Calculated properties

formula & space group & method & remark & result \\
\hline
Ru on BP(110) & - & r2SCAN meta-GGA & - & interface energy E$_{int}$ 1.77 J/m² \\
Ti$_3$Ge$_2$ & P4/mbm, tetragonal & r2SCAN meta-GGA & - & ΔE$_f$ -0.7 eV atom⁻¹ \\
GdSb (100) (Fm$\bar{3}$m)/HgCdTe$_2$ (001) (P$\bar{4}$m2) [zincblende (100)] & - & r²SCAN+rVV10 with HSE06 band edges & this method failed a lab check: a barrier's change between two metals on one substrate; 4f levels left out & Schottky barrier height for electrons -0.0616 eV; Schottky barrier height for holes 0.494 eV \\
P4/nmm LiOH(001) on P4/nmm LaCuOS(001) & - & r²SCAN+rVV10 with HSE06 band edges & - & valence band offset of LiOH with respect to LaCuOS -2.96 eV; conduction band offset of LiOH with respect to LaCuOS 0.367 eV \\
Cd (0001) (P6$_3$/mmc)/HfZrO$_4$ (102) (P2$_1$) [ferroelectric hafnia (210)] & - & r²SCAN+rVV10 with HSE06 band edges & this method failed a lab check: a barrier's change between two metals on one substrate & Schottky barrier height for electrons 1.87 eV; Schottky barrier height for holes 3.85 eV \\
BN (110) (F$\bar{4}$3m) covered by Ti$_2$AlC (0001) (P6$_3$/mmc) & - & r²SCAN+rVV10 & this method failed a lab check: work of separation & ideal work of separation 3.81 J/m² \\
P4/nmm ThOSe(001) on F-43m InP(110) & - & r²SCAN+rVV10 with HSE06 band edges & - & valence band offset of ThOSe with respect to InP -0.609 eV; conduction band offset of ThOSe with respect to InP -0.680 eV \\
Mo(110) on N-ended MoN(11−20) (δ-MoN structure) & - & r²SCAN+rVV10 & - & ideal work of separation 3.59 J/m²; W$_{adh}$ (upper limit 2 × metal surface energy) 3.59 J/m²; contact angle (CA) 86.3 °; interfacial distance 1.15 Å \\